DFT results

Task: estimate the r2SCAN result for Cu$_{2}$MgSiS$_{4}$ (I-42m).
Answer: rms displacement of S along c at 298 K 0.093 angstrom and square root of the mean-square displacement (MSD) of S along an axis normal to c at 298 K 0.093 angstrom

Task: estimate the r2SCAN+SOC result for CB electrons in WMoSeS$_{3}$ (P3m1) (remark: The undoped crystal's own electrons and holes change the coefficient by 10 μV/K or more up to 10¹⁸ per cm³ at 900 K, and the second set's often at heavier doping and lower temperature too. Those values hang on the gap, and on giving electrons and holes the same relaxation time. r2SCAN usually makes a gap too narrow. HSE06 gives these bands a gap of 1.08 eV).
Answer: S at carrier concentration 1e+18 cm⁻³ and T = 600 K -551 μV/K, S at carrier concentration 1e+19 cm⁻³ and T = 600 K -355 μV/K, S at carrier concentration 1e+20 cm⁻³ and T = 600 K -169 μV/K and S at carrier concentration 1e+21 cm⁻³ and T = 600 K -97 μV/K

Q: What does r2SCAN+SOC give for electrons in half-Heusler HfRhSb (F-43m) (remark: The undoped crystal's own electrons and holes change the coefficient by 10 μV/K or more up to 10¹⁸ per cm³ at 900 K, and the second set's often at heavier doping and lower temperature too. Those values hang on the gap, and on giving electrons and holes the same relaxation time. HSE06 gives these bands a gap of 1.44 eV)?
A: The S at carrier concentration 1e+18 cm⁻³ and T = 900 K is -688 μV/K, the S at carrier concentration 1e+19 cm⁻³ and T = 900 K is -585 μV/K, the S at carrier concentration 1e+20 cm⁻³ and T = 900 K is -389 μV/K and the S at carrier concentration 1e+21 cm⁻³ and T = 900 K is -198 μV/K.

Task: estimate the HSE06+SOC result for mobile holes (h⁺) in IrPTe (Pbca).
Answer: peak τ-scaled power factor σS²/τ at room temperature 17 ×10¹⁰ W/(m K² s), peak τ-scaled power factor σS²/τ at 600 K 35 ×10¹⁰ W/(m K² s) and peak τ-scaled power factor σS²/τ at 900 K 45 ×10¹⁰ W/(m K² s)

Q: What does r2SCAN give for BaCa$_{2}$V$_{2}$O$_{8}$ (R-3)?
A: The rms displacement of O along c at 298 K is 0.092 angstrom and the square root of the mean-square displacement (MSD) of O along an axis normal to c at 298 K is 0.105 angstrom.

Task: estimate the r2SCAN+U result for Mg$_{14}$CoMnO$_{16}$ (P4/mmm) (temp. 600 K).
Answer: frequency ω at which the normalized cumulative κ$_{L}$ of 100 nm grains reaches 50% 143 1/cm and frequency ω at which the normalized cumulative κ$_{L}$ of 100 nm grains reaches 90% 375 1/cm

Q: What does r2SCAN give for GdCu2O4 (C2/c)?
A: The square root of the per-axis mean-square displacement (MSD) of Gd at 298 K is 0.064 angstrom, the square root of the per-axis mean-square displacement (MSD) of Cu at 298 K is 0.066 angstrom and the square root of the per-axis mean-square displacement (MSD) of O at 298 K is 0.076 angstrom.

Task: estimate the r2SCAN+U+rVV10 result for vacancy-ordered double perovskite Cs$_{2}$WCl$_{6}$.
Answer: F$_{vib}$(50 K) 25 meV atom⁻¹, F$_{vib}$(100 K) 18 meV atom⁻¹, F$_{vib}$(200 K) -8 meV atom⁻¹, F$_{vib}$(298 K) -45 meV atom⁻¹, F$_{vib}$(600 K) -201 meV atom⁻¹ and F$_{vib}$(1000 K) -469 meV atom⁻¹

Q: What does r2SCAN give for Ba5(BO3)3(CN) (C2221)?
A: The F$_{vib}$(50 K) is 77 meV atom⁻¹, the F$_{vib}$(100 K) is 74 meV atom⁻¹, the F$_{vib}$(200 K) is 60 meV atom⁻¹, the F$_{vib}$(298 K) is 38 meV atom⁻¹, the F$_{vib}$(600 K) is -64 meV atom⁻¹ and the F$_{vib}$(1000 K) is -251 meV atom⁻¹.

Q: What does r2SCAN+SOC give for HgCd$_{3}$S$_{4}$ (Pmn2$_{1}$)?
A: The 900 K thermoelectric power (TEP) without doping is -488 μV/K.

Q: What does r2SCAN+U give for BaLaCrO4 (I4mm) (at 300 K)?
A: The median mean free path of heat-carrying phonons is 36 nm, the median group velocity of heat-carrying phonons is 3.1 km s⁻¹ and the median lifetime of heat-carrying phonons is 10 ps.

Q: What does r2SCAN+U give for AgMnF6 (P-1) (at 300 K)?
A: The median mean free path of heat-carrying phonons is 10 nm, the median group velocity of heat-carrying phonons is 2.4 km s⁻¹ and the median lifetime of heat-carrying phonons is 4.0 ps.